- amorphous Si3N4 with NH2 and NH surface densities of 4.3 and 4.3 nm⁻², respectively, F atom (bonded to Si of the surface) of reacted NF3 (split into N2 (with N from the slab, with no bond to the surface), 2 × F (on Si) and HF (with H from the slab, with no bond to the surface)), coverage = 0.86/nm2: HSE06 ΔSCF on r2SCAN+rVV10 geometries (remark: its lab check passed, but had no case like this; one small patch, and a learned potential made the glass; the surface is metastable, as it has a lower form; other products may be lower) core-level F 1s binding energy (from the vacuum level of the adsorbate-free surface, calibrated to one measured line) 689.93 eV
- am-HfO2 with a surface OH concentration of 6.7 per nm², F atom (bonded to Xe; accepting an H bond from O) of intact adsorbed XeF2, coverage = 0.84/nm2: r2SCAN ΔSCF on r2SCAN+rVV10 geometries (remark: its lab check passed, but had no case like this; one small patch, and a learned potential made the glass; at best metastable, as a reacted form is lower; less sure, as electrons probably drifted into a level that the hole pulls down) core-level F 1s binding energy (from the vacuum level of the adsorbate-free surface, calibrated to one measured line) 690.03 eV
- silicon (100) surface (2×1) whose dimers each carry one hydrogen atom and one OH group, with all the groups on the same side of the row, F atom (in F4S, which has no bond to the surface; bonded to S; accepting an H bond from O; one of 2 alike) of reacted SF6 (split into F4S (with no bond to the surface) and 2 × F (on Si)), coverage = 0.85/nm2: r2SCAN ΔSCF on r2SCAN+rVV10 geometries (remark: its lab check passed, but had no case like this; other products may be lower) core-level F 1s binding energy (from the vacuum level of the adsorbate-free surface, calibrated to one measured line) 689.90 eV
- clean α-Al2O3(0001) surface, F atom (bonded to Al of the surface; 2.2 Å above the adsorbate-free surface's top heavy atom) of reacted WF6 (split into F4W (on Al and O) and 2 × F (on Al)), coverage = 0.73/nm2: r2SCAN ΔSCF on r2SCAN+rVV10 geometries (remark: its lab check passed, but had no case like this; other products may be lower) core-level F 1s binding energy (from the vacuum level of the adsorbate-free surface, calibrated to one measured line) 688.97 eV